Simulation summary

When SiH4 adsorbed on Si-terminated C54-TiSi2(111) precovered with 10.3 Cl per nm² (1.36 nm² cell) is calculated with RPBE//rev-vdW-DF2 (remark: the same calculation in rev-vdW-DF2 missed its lab check on clean surfaces; the surface itself rearranges; the layer rearranges into a lower form than its reference; the layer has a lower arrangement that the search missed; may include a further rebuilding of the surface), the adsorption energy ΔE_ads (exothermic negative) is 0.13 eV.
When a Si atom (bonded to 1 N at 1.75 Å and 3 C at 1.85 to 1.96 Å; 3.0 Å from the defect's centre; 2.2 Å into the 4H-SiC from the interface) at interstitial H (charge +1; 4.8 Å into the 4H-SiC from the interface) in a stack of nitrided SiO2 on 4H-SiC(11-20) is calculated with r2SCAN ΔSCF on HSE06 geometries (remark: atoms' shifts narrowly missed their lab check; one small model of the interface; the frozen core made Si's shifts 12% too large in test molecules), the ΔBE (Si 2p, same atom, with defect minus without) is 1.11 eV.
When a Zn atom (bonded to 4 O; 3.30 Å from the defect) at interstitial H (charge -1; as H on metal; nearest metals Zn at 1.6 Å, In at 1.9 Å, Zn at 2.2 Å, In at 3.2 Å and In at 3.2 Å) in non-crystalline In-Zn oxide of metal composition In:Zn = 1:1 is calculated with HSE06 on r2SCAN geometries (remark: such values missed their lab check; a learned potential made the glass; usually not the lowest form at this charge), the nuclear quadrupole coupling constant C_Q of ⁶⁷Zn is 7.8 MHz.
We ran RPBE on an ordered alloy with Bi substituting for 1 of 16 Mo atoms in molybdenum (Mo) (space group No. 229) (Mo15Bi cell in Pm-3m, no net charge, uniaxial-stress tension in [100], other stress components zero) (remark: not checked against measurements; earlier instabilities weren't tested) and found that its ideal tensile strength (ITS, first local maximum in true stress) is 18.8 GPa, its engineering tensile strain at peak stress is 12.5 % and its Δσ_ideal/σ_ideal(pure host) is -31.4 %.
When an extra Ag atom in amorphous fluorosilicate glass (SiOF) with 7% F (charge 0 e, most stable site in each amorphous cell, cell-averaged) is calculated with PBEsol on r2SCAN geometries (remark: not checked against measurements; the glass is a bond-switching model), the incorporation energy with respect to bulk Ag is 2.96 eV and the solution energy relative to an isolated Ag atom is -0.13 eV.
When the cleavage of the Ge–O bond by HF in water for the Ge(OH)3-OGe(OH)3 cluster model of GeO2 (without additional explicit water molecules, etchant 1 mol L⁻¹, associative route) is calculated with ωB97M-V/SMD//B3LYP-D4 (remark: this method missed its lab check), the Eel(reactant complex) − Eel(separated reactants) is -40.7 kJ mol⁻¹, the E_elec rel. to isolated reactants (TS1, Ge-F formation/H transfer) is -2.6 kJ mol⁻¹, the ΔE_elec of the intermediate (adduct) vs. separated reactants is -60.2 kJ mol⁻¹, the electronic energy ΔEel of the second TS (H transfer with rupture of the Ge–O bond) referenced to the infinitely separated reactants is 27.4 kJ mol⁻¹ and the E_elec(PC) rel. to isolated reactants is -53.7 kJ mol⁻¹.
When the ligand transfer F* + AlCl(CH3)2 → CH3* + AlFCl(CH3), which hands CH3 to a top Zr atom (originally bonded to 5 F and 3 O; already with 2 CH3 in place of as many F) on fluorine-terminated m-ZrO2(-111) with a F surface density of 18.0 nm⁻² (cell area 1.33 nm²) is calculated with r2SCAN+rVV10 (remark: this method missed its lab check on barriers; a higher saddle may lie on the way; a surface atom is also pulled from its site; the barrier may be largely the molecule's release from another site; the starting surface has a lower form; the surface is metastable, as it has a lower form), the activation energy from the adsorbed state is 1.56 eV, the TS energy relative to separated reactants is 0.14 eV, the reverse barrier from the adsorbed products is 1.14 eV and the overall energy barrier, desorption included (largest energy rise from any state to any later state) is 2.74 eV.
When a substitutional carbon impurity at the boron site in c-boron nitride (q = -1, point group Cs) is calculated with RPBE at r2SCAN's lattice, the mean separation of the defect's carbon atom from 3 neighbouring nitrogen atoms is 1.485 angstrom.
We ran DFT-r2SCAN on a substitutional boron impurity at the gallium site paired with an interstitial beryllium atom in wurtzite gallium nitride (space group No. 186) (charge 0, C1 but nearly Cs symmetry, local vibrational mode: the 8th highest of 13, mostly of atoms other than the defect's B and Be, in a phonon gap) (remark: its lab check passed, but had no case like this) and found that its harmonic frequency ω is 498 cm^-1.
We ran PBEsol on HSE06 geometries on a substitutional magnesium impurity at the hafnium site paired with a substitutional nitrogen impurity at the oxygen site in polar orthorhombic hafnium oxide (space group No. 29) (charge +2, spin 1/2, on the O site with 3 Hf at a mean 2.10 Å, about C1 symmetry, nucleus: N with 2 O at 1.34 to 1.36 Å, 1 Mg at 2.29 Å and 1 Hf at 2.31 Å, part of the defect and with the most spin) (remark: the electron may be partly the host's own) and found that its ¹⁴N isotropic hyperfine coupling constant is 19.2 MHz, its dipolar hyperfine coupling T of ¹⁴N (A∥ = A_iso + 2T) is 31.8 MHz, its ¹⁴N quadrupole coupling constant e²qQ/h is 4.59 MHz and its N↑ − N↓ in the atom's Voronoi cell is 0.530 electrons.
When the conversion of NH2OH and SiH(OH)(GeH3)2 to SiH(OH)(GeH3)(ONH2) and GeH4 in an aqueous medium (in pure water, 1 M undissociated molecules, continuum solvation only) is calculated with ωB97M-V/SMD//B3LYP-D4 (remark: checked against only a few measurements), the Gibbs free energy change for the reaction at 25 °C is -86.0 kJ mol⁻¹ and the electronic reaction energy is -82.3 kJ mol⁻¹.
When Te on O's site in α-quartz SiO2 (space group P3221) (charge +1, spin 1/2, about C1 symmetry, nucleus: O with 2 Si at 1.61 to 1.62 Å, 2.97 Å from the atom with the most spin) is calculated with DFT-HSE06, the ¹⁷O principal hyperfine coupling constant (smallest in magnitude) is -3.91 MHz, the principal component of A(¹⁷O) with the second-largest magnitude is -3.91 MHz, the principal component of A(¹⁷O) with the largest absolute value is -10.2 MHz and the core-polarization contribution to the ¹⁷O isotropic hyperfine coupling constant is 1.44 MHz.
When a substitutional gallium impurity at the magnesium site paired with a vacant oxygen site in periclase (magnesium oxide) (charge 0, spin 1/2, about C4v symmetry, nucleus: Mg with 5 O at 2.06 to 2.11 Å, 2.86 Å from the atom with the most spin, mean of 4 alike) is calculated with DFT-HSE06 (remark: the isotropic part lacks core polarization), the ²⁵Mg HFC principal component Aii (smallest in magnitude) is -5.67 MHz, the intermediate-magnitude principal value of the ²⁵Mg hyperfine tensor is -5.69 MHz and the ²⁵Mg HFC principal component Aii (largest in magnitude) is -7.93 MHz.
We ran DFT-r2SCAN on a Ga atom (bonded to 6 O at 1.90 to 2.21 Å) in amorphous multicomponent oxide with In, Ga and Zn cations in a mole ratio of 1:4:1 (defect-free, melt-quenched sample 8) (remark: such values missed their lab check; a learned potential made the glass) and found that its quadrupole interaction constant C_Q of the ⁷¹Ga nucleus is 26.1 MHz and its ηQ is 0.17.
When the step SiH2I2* → SiH2I* + I* on F-precovered CsCl-type RuSi(110) (Ru/Si termination, 12.3 F nm⁻²) (A = 0.97 nm²) is calculated with RPBE//rev-vdW-DF2 (remark: the layer has a lower arrangement that the search missed; the surface itself rearranges; counts from the reactant's rearranged layer; the top may be too high, as its layer is in a higher form than the reactant's; may include a further rebuilding of the surface; only an estimate, as no saddle converged; it binds differently on the clean surface; the clean surface's value is doubtful; further bonds break past the saddle), the TS energy shift, covered minus clean surface, gas-referenced is 3.26 eV.
We ran r2SCAN+rVV10 on the reaction N-H* + SiCl4 → N-SiCl3* + HCl (first ligand exchange) on beta-Si3N4 (0001) surface, 6.0 NH2/nm² + 6.0 NH/nm² (surface supercell of 1.50 nm²) (remark: this method missed its lab check on barriers; a lower path may exist) and found that its transition state energy with respect to the isolated reactants is -0.14 eV and its reverse barrier (from the adsorbed state) is 0.29 eV.
We ran transition-state theory on r2SCAN+rVV10 on the etch step (*O)Si(OH)3 + H2O(g) + H2O(g) → *OH + H2O(g) + Si(OH)4(g) (H2O breaking the last Si-O back bond, with a second H2O as the proton's relay; once the site has reacted with 2 H2O) on amorphous Si2N2O with NH2, OH and NH surface densities of 1.7, 3.4 and 3.4 nm⁻², respectively (Si center with Si-O distances of 1.62, 1.62, 1.63 and 1.63 Å before reaction, 1.62 Å bond cleaved, 1.18 nm² simulation cell) (remark: this method missed its lab check on barriers; a higher saddle may lie on the way; its edge-sharing tetrahedra may be unusually reactive; one patch of a glass that a learned potential made; one site of one small amorphous model; the products lie above the transition state; the surface is metastable, as it has a lower form) and found that its log base 10 of the per-second reaction rate constant of the adsorbed species at 25 °C is -4.8, its log base 10 of the per-second reaction rate constant of the adsorbed species at 250 °C is 1.7 and its log base 10 of the per-second reaction rate constant of the adsorbed species at 600 °C is 5.1.
We ran rev-vdW-DF2 on PH* → H* + P* on Al/Ru-terminated RuAl(110) and found that its P–H distance in the transition state, breaking bond is 2.03 angstrom, its magnitude of the TS imaginary frequency with the slab atoms held fixed is 828 cm^-1, its transition-state net Bader charge of the adsorbate is -0.72 e and its zero-point energy contribution to the forward activation barrier is -0.07 eV.
We ran LAK on r2SCAN geometries on an O atom (bonded to 1 Ga and 2 Zn; 2.94 Å from the defect) at interstitial H (charge -1; as a hydroxyl; nearest metals Ga at 2.3 Å, Zn at 2.5 Å, Zn at 3.0 Å, In at 3.2 Å and Zn at 3.4 Å) in amorphous multicomponent oxide with In, Ga and Zn cations in a mole ratio of 1:3:2 (remark: such values missed their lab check; a learned potential made the glass; metals trap two of the electrons, and in HSE06 such forms are almost never as stable as charge +1) and found that its electric quadrupole coupling constant C_Q of the O-17 nucleus is 4.48 MHz.
When an O atom (bonded to 1 In, 1 Ga and 1 Zn; 3.63 Å from the defect) at an O vacancy with one H 3.9 Å away (charge -1; as H on metal; the missing O was bonded to 1 In and 2 Ga; the metals nearest to the vacant site are In at 1.4 Å, Ga at 1.7 Å, Zn at 2.2 Å, Ga at 2.8 Å and Zn at 3.6 Å) in amorphous multicomponent oxide with In, Ga and Zn cations in a mole ratio of 1:2:1 is calculated with LAK on r2SCAN geometries (remark: such values missed their lab check; a learned potential made the glass; metals trap two of the electrons, and in HSE06 such forms are almost never as stable as charge +1), the electric quadrupole coupling constant C_Q of the O-17 nucleus is 4.81 MHz.
When an In atom (with a share of the trapped electrons; neighbours O at 2.08, 2.14 and 2.17 Å; nearest metal In at 2.93 Å; 5.39 Å from the defect) at interstitial H (charge -1; as a hydroxyl; nearest metals Ga at 2.5 Å, In at 2.6 Å, In at 2.6 Å, Ga at 2.6 Å and In at 3.1 Å) in amorphous multicomponent oxide with In, Ga and Zn cations in a mole ratio of 3:1:1 is calculated with LAK on r2SCAN geometries (remark: such values missed their lab check, which had only other elements; a learned potential made the glass; metals trap two of the electrons, and in HSE06 such forms are almost never as stable as charge +1), the ¹¹⁵In C_Q is -266 MHz and the ηQ is 0.46.
We ran transition-state theory on HSE06-D3(BJ)//r2SCAN+rVV10 with a ωB97M-V cluster correction on the etch step (*Ge)GeF3 + HCl(g) → *GeH + GeClF3(g) (HCl breaking the last Ge-Ge back bond; once the site has reacted with 2 HF) on Ge(111), with one H on each top Ge atom (1.25 nm² cell) (remark: r2SCAN+rVV10 missed its lab check on barriers; its electronic state is in doubt) and found that its log₁₀[r(1 Torr, 25 °C)/s⁻¹] for reaction from the gas phase (r per free site) is -37.8, its log₁₀[r(1 Torr, 250 °C)/s⁻¹] for reaction from the gas phase (r per free site) is -20.2, its log₁₀[r(1 Torr, 600 °C)/s⁻¹] for reaction from the gas phase (r per free site) is -10.7, its log base 10 of the per-second reaction rate constant of the adsorbed species at 25 °C is -33.2, its log base 10 of the per-second reaction rate constant of the adsorbed species at 250 °C is -13.6 and its log base 10 of the per-second reaction rate constant of the adsorbed species at 600 °C is -3.2.
When zirconium diffusing interstitially in ZB indium phosphide (path: the lowest for long-range travel, charge +4) is calculated with DFT-PBEsol (remark: the same calculation in r2SCAN missed its lab check), the migration volume ΔVm = ∂Em/∂P is 2.0 Å^3, the biaxial strain sensitivity of the activation energy for migration, (001) plane, tension positive is -7 meV/%, the (∂Em/∂ε)_min over orientations, uniaxial stress along [110], tension positive is -33 meV/% and the largest (most positive) strain coefficient of the migration energy among orientations, under uniaxial tension along [110] is 25 meV/%.
When an In atom (bonded to 5 O at 2.04 to 2.29 Å) in non-crystalline In-Ga oxide of metal composition In:Ga = 2:1 (defect-free, melt-quenched sample 5) is calculated with HSE06 on r2SCAN geometries (remark: such values missed their lab check, which had only other elements; a learned potential made the glass), the ¹¹⁵In C_Q is 256 MHz.